rhombohedral PdCoO2(0001) on top of hexagonal Al5C3N(0001)
functional: r2SCAN+rVV10 with HSE06 band edges
remark: this method failed a lab check: a barrier's change between two metals on one substrate
n-SBH: 0.703 eV
p-SBH: 1.60 eV

hexagonal Zr(0001) on top of rhombohedral B(10-11)
functional: r2SCAN+rVV10 with HSE06 band edges
remark: this method failed a lab check: a barrier's change between two metals on one substrate
n-SBH: 1.11 eV
p-SBH: 0.944 eV

Gd5Si3/Ge(111) Schottky contact
functional: r2SCAN with HSE06 band edges
remark: 4f levels left out
n-SBH: 0.500 eV
p-SBH: 0.153 eV

tetragonal Hf3Si2(100) on top of tetragonal MgF2(110)
functional: r2SCAN+rVV10 with HSE06 band edges
remark: this method failed a lab check: a barrier's change between two metals on one substrate
n-SBH: 1.97 eV
p-SBH: 7.66 eV

P-3m1 Sb2Te(0001) on F-43m InAs(111)A
functional: r2SCAN+rVV10 with HSE06 band edges
remark: this method failed a lab check: a barrier's change between two metals on one substrate
n-SBH: 0.121 eV
p-SBH: 0.170 eV

cubic AuZn(110) on top of cubic ZnSe2(110), coincidence cell 2
functional: r2SCAN+rVV10 with HSE06 band edges
remark: this method failed a lab check: a barrier's change between two metals on one substrate
n-SBH: 1.23 eV
p-SBH: 0.428 eV

face-centered cubic Al(111) on top of cubic GaSb(111)B, coincidence cell 4
functional: r2SCAN+rVV10 with HSE06 band edges
remark: this method failed a lab check: a barrier's change between two metals on one substrate
n-SBH: 0.714 eV
p-SBH: -0.0992 eV
experiment: Al on GaSb: Schottky barrier for electrons = 0.6 eV (300 K, n-type, highest reported value)

3C-Ag(110) on top of orthorhombic Ag2SeO4(011), coincidence cell 2
functional: r2SCAN+rVV10 with HSE06 band edges
remark: this method failed a lab check: a barrier's change between two metals on one substrate
n-SBH: 0.405 eV
p-SBH: 1.63 eV

Hf3Si2 on Ge(110)
functional: r2SCAN with HSE06 band edges
n-SBH: 0.541 eV
p-SBH: 0.112 eV

amorphous Sc0.7Er0.3O1.5 on 4H-SiC
functional: r2SCAN with hybrid band edges
remark: a learned potential made the glass; this method failed a lab check: barrier for electrons; 4f levels left out
conduction band offset (CBO, barrier for electrons): 0.369 eV

Ti5Ge3/Si(111) Schottky contact
functional: r2SCAN with HSE06 band edges
n-SBH: 0.409 eV
p-SBH: 0.710 eV

Ni2Si/SiGe(001) Schottky contact
functional: r2SCAN with HSE06 band edges
n-SBH: 0.745 eV
p-SBH: 0.289 eV